compound	space group	case	theory	remark	WF [eV]
(100) monoclinic Y$_{2}$Cr$_{2}$CSi$_{2}$ surface	C2/m, No. 12	film 4.3 angstroms in thickness	HSE06	doubtful: the k-mesh, or the interpolation on it, may be too coarse	3.72